Computed values

Formula	Space group	System	Functional	Remark	Result
NbPb2	Fddd	-	r2SCAN meta-GGA	-	bulk modulus 89 GPa
PtRh7	Fm-3m	silver incorporated on the platinum sublattice, sublattice concentration 1/4	DFT (PBEsol)	-	density of states within about 0.4 eV of the Fermi level 1.399 states/eV per atom
Rb2AgCl7	C2/m	neutral Cl vacancy (next to 2 Cl), 40-atom cell, from the pure elements	r2SCAN+rVV10	-	formation energy 1.08 eV
AgAuCoSn2	P3m1	neutral gold monovacancy, 30-atom supercell, elemental reference states	DFT-LDA	doubtful: it includes the strain energy of another functional's geometry	formation energy 0.90 eV
Mg2Pd5Al	Pbam	(100) surface, 10.8 Å film	DFT (PBEsol)	-	density of states within about 0.2 eV of the Fermi level 0.324 states/eV per atom
S4SeSn3Te	-	nanosheet	r2SCAN meta-GGA	-	highest zone-centre vibration of the computed cell 329.8 cm⁻¹; energy of mixing from Sn3Se2S4 and Sn3Te2S4 as such sheets 4.271 meV/atom
C4MoW3	Imm2	(100)-oriented surface, thickness t = 7.2 Å	r2SCAN+SOC	-	work function 4.60 eV
MnPtS3Se	Pm	-	r2SCAN meta-GGA	not the ground state	magnetic moment 0.50 μB per atom
F6NaRb2Rh	Fm-3m	(110)-oriented surface, thickness t = 9.0 Å	DFT (PBEsol)	-	electron affinity 3.51 eV
AgSe4Te	P2/c	(110)-oriented surface, thickness t = 4.0 Å	r2SCAN meta-GGA	doubtful: it includes the strain energy of another functional's geometry	surface energy 0.10 J/m²
GeSi7Ti6Zr2	Cm	neutral silicon monovacancy (site 1 of 5), supercell of 32 atoms	DFT (PBEsol)	-	density of states within about 0.4 eV of the Fermi level 0.528 states/eV per atom
AgLaSe3Sr	P21/m	(001)-oriented surface, thickness t = 9.7 Å	HSE06 hybrid DFT	-	theoretical band gap 2.10 eV